C5 Hf1 Ti4 [R-3m], neutral vacant C site (site 3 of 3), cell size N_atoms = 40; r2SCAN+SOC; density of electronic states g(E) within roughly 0.4 eV on either side of the Fermi level: 0.187 states/eV per atom
ScZr3In3 [P63/m], (0001) surface, 4.9 Å film; PBEsol; electron work function: 4.13 eV
Al2 As2 Ga1 Sb1 [Imm2]; r2SCAN (remark: doubtful); electron band mass: 0.36 m_e
Cl2 Ge1 Y2 [R-3m], 2D sheet, 1-layer; LDA; ionization energy: 4.59 eV
(010)-oriented Mg5 Sn2 surface [Ibam], 14.1 Å thick layer; BLYP (remark: doubtful); density of electronic states g(E) within roughly 0.2 eV on either side of the Fermi level: 0.422 states/eV per atom
WSSe, Sb substituting for W (next to 4 S and 2 Se) in a sheet, 8.33% Sb; PBEsol; electron work function: 5.08 eV
(010)-oriented Ag1 In1 Mg1 Se3 surface [Cm], 6.4 Å thick layer; LAK (remark: doubtful: it includes the strain energy of another functional's geometry); surface energy: 0.46 J m-2
Bi1 Hf9 Si5 [C2/m], pair in the far arrangement; HSE06; density of electronic states g(E) within roughly 0.4 eV on either side of the Fermi level: 0.449 states/eV per atom
tetragonal yttrium dicarbide [I4/mmm], Mo incorporated on the Y sublattice, substitution level 1/16; PBEsol; energy of substitution: 3.63 eV
Li2O [Fm-3m], Si substituting for O, 1 in 16; HSE06 (remark: doubtful: it includes the strain energy of another functional's geometry); energy of substitution: 10.97 eV
(11-20)-oriented Hg1 S4 Zn3 surface [P3m1], 7.7 Å thick layer; HISS (remark: doubtful: it includes the strain energy of another functional's geometry); surface energy: 0.36 J m-2
BaTiO3 (barium metatitanate) [C2221], Pd incorporated on the Ti sublattice (site 1 of 2), substitution level 1/6; SevenNet-0 (machine-learned potential); energy of substitution: 8.53 eV
Nb5 Te4 [I4/m], Ga incorporated on the Nb sublattice (12-fold site), substitution level 1/25; LDA (remark: doubtful: it includes the strain energy of another functional's geometry); energy of substitution: 2.37 eV
Sn1 Te4 Y5 [I4/m], neutral vacant Y site (next to 1 Sn and 5 Te), vs. pure elements, 30 atoms/cell; PBEsol; ΔEf: 1.33 eV
Au4 Ta1 [C2/m]; HSE06; density of electronic states g(E) within roughly 0.4 eV on either side of the Fermi level: 0.503 states/eV per atom
Co2 Ge1 La2 Si1 [P4mm], As incorporated on the Ge sublattice, substitution level 1/4; SOGGA (remark: doubtful: the average over energy may be far from the value at the Fermi level itself, and can even change the other way); density of electronic states g(E) within roughly 0.4 eV on either side of the Fermi level: 0.722 states/eV per atom; spin polarization ratio near the Fermi energy: 13.46 %
(10-10)-oriented N2 O1 Ti6 surface [P-31m], 8.9 Å thick layer; HSE06; electron work function: 2.94 eV
La2 Pt2 Y1 [P4/mbm], neutral vacant Y site, cell size N_atoms = 30; r2SCAN+SOC; density of electronic states g(E) within roughly 0.4 eV on either side of the Fermi level: 0.835 states/eV per atom
(101)-oriented Ca1 Ni4 Si2 surface [I4/mcm], 7.6 Å thick layer; r2SCAN; surface energy: 1.73 J m-2
(110)-oriented As2 Pd8 Pt1 surface [C2/m], 11.5 Å thick layer; PBEsol; electron work function: 4.80 eV
BaPd4Ge4 [I4/m]; HSE06; calculated Eg: 0.00 eV
Sc2ZnGa [P4/mmm], Li substituting for Ga, 1 in 8; PBEsol; density of electronic states g(E) within roughly 0.4 eV on either side of the Fermi level: 0.712 states/eV per atom
Ge5 Si7 Sn4 [P3m1], Pb incorporated on the Si sublattice (site 5 of 7), substitution level 1/21; WC (remark: doubtful: it includes the strain energy of another functional's geometry); energy of substitution: 0.44 eV
ZnSiO3 [Ibam], Bi substituting for Si, 1 in 8; r2SCAN; cell spin magnetic moment: 1 Bohr magnetons; highest spin magnetic moment among all atomic sites: 0.221 Bohr magnetons
In3SbTe2 (indium antimony telluride) [C2/c]; r2SCAN; density of electronic states g(E) within roughly 0.4 eV on either side of the Fermi level: 0.294 states/eV per atom
PdNi6 [R-3m], (11-20) surface, 3.8 Å film; r2SCAN; electron work function: 4.41 eV
Bi1 Br5 Cl1 In1 Rb2 [P1]; r2SCAN; calculated Eg: 1.79 eV
CsCl-type PdAl, Zr incorporated on the Pd sublattice, substitution level 1/16; MS-PBEl; density of electronic states g(E) within roughly 0.4 eV on either side of the Fermi level: 0.418 states/eV per atom
Hf5 S8 Se2 [P3m1], neutral Se-on-S antisite defect (site 8 of 8), cell size N_atoms = 45; r2SCAN+D3(BJ); mean outward NN displacement Δr around the defect: 0.041 angstrom; maximum host-atom displacement: 0.048 angstrom
As4 Ga5 In1 N2 [Pm], Se incorporated on the As sublattice (site 3 of 4), substitution level 1/8; PBEsol+D3(BJ) (remark: doubtful: it includes the strain energy of another functional's geometry); energy of substitution: -0.42 eV
Fr4TeO5 [I4], Nb substituting for Te, 1 in 4; PBEsol; cell spin magnetic moment: 1 Bohr magnetons
(100)-oriented Ag8 Sb1 surface [I4/mmm], 17.4 Å thick layer; PBEsol; density of electronic states g(E) within roughly 0.2 eV on either side of the Fermi level: 0.320 states/eV per atom